First-principles data

- wurtzite AlN (P63mc), Ca on Al's site next to Hf on Al's site, charge -1, spin 1/2, about C1 symmetry, nucleus: Al with 4 N at 1.87 to 1.90 Å, 5.33 Å from the atom with the most spin: DD-PBE0 on HSE06 geometries e²qQ/h of ²⁷Al 2.26 MHz, atomic spin population (Voronoi partitioning) 0.009 electrons